Si(100)-(2×1), with one Cl on each dimer atom, reaction Cl* + SiH3Cl → H* + SiH2Cl2, 1.18 nm² cell / optB88-vdW//r²SCAN+rVV10 (remark: r2SCAN+rVV10 missed its lab check on barriers) / activation barrier (from the adsorbed state) 1.45 eV / transition-state energy (relative to the separated reactants) 1.18 eV